Calculated properties

transition-state theory on optB88-vdW//r2SCAN+rVV10 gives the reaction HfCl4 → HfCl3* + Cl* at a full inhibitor layer of (dimethylamino)trimethylsilane (bound by SiMe3(NMe2) → SiC5H14N* + ½ H2; 2.0 per nm²), less one molecule per cell, on clean molybdenum (110) surface (1.54 nm² supercell, gas pressure 10 Pa) (remark: not checked against measurements; the product can fall back, so it assumes a further step that takes 1 s; with estimated vibrations) a log₁₀ of the net reaction rate per surface site (s⁻¹) at 150 °C, side reactions ignored of -0.7, a log₁₀ of the net reaction rate per surface site (s⁻¹) at 250 °C, side reactions ignored of -0.6 and a log₁₀ of the net reaction rate per surface site (s⁻¹) at 350 °C, side reactions ignored of -0.5.
rev-vdW-DF2 gives the TS for inward diffusion of P at Ir(111) (1.7 P atoms/nm², between its most stable site on the surface and that 2.15 to 4.3 Å deep) (remark: the saddle leads to a state with a displaced host atom) a maximum relaxation distance of any host atom of 4.64 Å and an energy penalty for host lattice deformation of 6.96 eV.
DFT (r2SCAN) gives the fcc Cu(111) / 12 C atoms per nm² / fcc Cu(111) junction (listed from the bottom up, close-packed rows parallel, the two leads twinned) (remark: an idealized interface; a lower structure may exist) an areal Bader charge density of the C of -5.2 e/nm².
ωB97M-V/SMD//B3LYP-D4 predicts that the aqueous cleavage of the Si-O bond of Si(CH3)3-OSi(OH)3 (a cluster model of a silylated oxide or low-k film) by HF with H3PO4 (with 3 extra waters treated explicitly, 1 mol L⁻¹ preassembled etchant, direct pathway involving no adduct) (remark: this method missed its lab check; the change with temperature is unreliable) has an effective activation Gibbs energy at 80 °C (maximum rise above the lowest preceding minimum, reactants included) of 102.7 kJ mol⁻¹, a lg(k/s⁻¹) per bond from Eyring theory at 80 °C and c(preassociated etchant) = 1 mol/L of -2.3, an effective activation Gibbs energy at 160 °C (maximum rise above the lowest preceding minimum, reactants included) of 119.2 kJ mol⁻¹ and a lg(k/s⁻¹) per bond from Eyring theory at 160 °C and c(preassociated etchant) = 1 mol/L of -1.4.
RPBE on r2SCAN+rVV10 geometries gives one Zr atom on free-standing pristine monolayer 1T-PtSe2 (remark: not checked against measurements) an energy barrier for passing through the monolayer from its lowest-energy site of 3.44 eV.
HSE06 ΔSCF on r2SCAN+rVV10 geometries predicts that a surface Al atom (bonded to 5 O, and to O of the adsorbate; 1.9 Å below the adsorbate-free surface's top heavy atom) beside intact adsorbed acetic acid on amorphous Al2O3 with 7.2 OH groups/nm² (adsorbed at an areal density of 0.90/nm²) (remark: one small patch, and a learned potential made the glass; the surface is metastable, as it has a lower form; its calibration, in a metal, may not carry over) has an Al 2p3/2 BE (vs. E_vac of the adsorbate-free surface, one-point calibration to experiment) of 79.87 eV.
ωB97M-V on a saddle from the learned potential OrbMol-v2 gives the gas-phase oxidative addition CoCp(CO) + N2H4 → Co(NH2)2Cp(CO) (remark: not checked against measurements; DFT didn't confirm this saddle) a singlet transition-state energy without ZPE relative to the free reactants of 137.2 kJ mol⁻¹.
HSE06-D3(BJ)//r2SCAN+rVV10 gives the reaction O-H* + SiH(NMe2)3 → O-Si(NMe2)3* + H2 (first ligand exchange) on amorphous SiO2 with a surface OH density of 4.1 nm⁻² (calculated in a cell of 1.45 square nanometers) (remark: r2SCAN+rVV10 missed its lab check on barriers; includes a rearrangement after desorption; one patch of a glass that a learned potential made) an overall barrier for reaction and desorption, taken as the largest uphill energy difference from any earlier to any later state of 1.87 eV.